Computed values

| Compound | Theory | Remark | Result |
|---|---|---|---|
| Fm-3m Co2FeAl(110) on Pm-3m ScPt(110) | r2SCAN+rVV10 | - | work per unit area to separate the interface into two free surfaces 3.36 J m⁻²; shortest interatomic distance across the interface 2.59 Å; CPD 1.14 eV |
| P4/nmm LaOBr(001) on Fm-3m Rh(100) | r2SCAN+rVV10 | this method missed its lab check | out-of-plane ε∞ of the film 4.26 |
| VPd3 in contact with 6H-SiC(0001) | r²SCAN | - | interfacial energy 0.84 J m⁻² |
| zinc-blende BeTe(110)/tetragonal CuAlSe2(110) junction, fit 3 | r2SCAN+rVV10 with HSE06 band edges | this method missed its lab check | Ev(BeTe) - Ev(CuAlSe2) 0.64 eV; Ec(BeTe) - Ec(CuAlSe2) 0.72 eV |
| hexagonal AlN(10-10) with a cubic DyH2(111) overlayer | r2SCAN+rVV10 with HSE06 band edges | this method failed a lab check: a barrier's change between two metals on one substrate; 4f levels left out | Schottky barrier height for electrons 1.73 eV; Schottky barrier height for holes 3.91 eV |
| film of cubic HfO2(111) on trigonal La2O3(0001) | r2SCAN+rVV10 | - | work per unit area to separate the interface into two free surfaces 1.19 J m⁻²; shortest interatomic distance across the interface 2.01 Å; interface dipole potential step ΔV 0.42 eV |
| Fm-3m PbSe(100) on P-4m2 AlInP2(100) [zincblende (110)] | r2SCAN+rVV10 | - | work per unit area to separate the interface into two free surfaces 0.70 J m⁻²; shortest interatomic distance across the interface 2.41 Å; interface dipole potential step ΔV -0.72 eV |
| Ir(111) bonded to SiC(110) (zinc blende type) | r2SCAN+rVV10 | - | interfacial distance 1.90 Å |
| hexagonal ZnS(10-10) [4H polytype] with a L21 Co2FeAl(100) overlayer | r2SCAN+rVV10 with HSE06 band edges | this method failed a lab check: a barrier's change between two metals on one substrate | Schottky barrier height for electrons 1.08 eV; Schottky barrier height for holes 2.36 eV |
| WTeS/HgI2 bilayer | r2SCAN+rVV10 with HSE06 band edges | this method failed a lab check: barrier for holes | Ev(HgI2) - Ev(WTeS) -0.392 eV |
| film of rock-salt MgO(100) on fcc Pt(100) | r2SCAN+rVV10 | an idealized interface; this method failed its lab check | ion-clamped inverse interfacial capacitance Ci⁻¹ -1.7 m²/F; interface contribution to EOT (frozen ions) -0.6 Å |
| film of trigonal SnS2(0001) on cubic CeO2(111) | r2SCAN+rVV10 | - | work per unit area to separate the interface into two free surfaces 0.49 J m⁻²; shortest interatomic distance across the interface 3.22 Å; interface dipole potential step ΔV -0.29 eV |